Computed values

r²SCAN run on Co3P2O8 (No. 2) (remark: doubtful: two programs disagree under PBEsol) finished: magnetic moment = 0.7 μB per atom